Calculated properties

[r²SCAN+rVV10] Li2CdSiTe4 (space group I-42m): B_0 = 31 GPa
[r²SCAN+D4] GaSbPo2 (space group R-3m): B_0 = 41 GPa